## LuNi3Si2 (P6/mmm), +0.5% biaxial strain in the (0001) plane
r2SCAN results
N(E) within ~0.2 eV of EF: 0.599 states/eV per atom
strain energy: 0.519 meV per atom
mean in-plane normal stress in the tension-positive convention: 1.514 GPa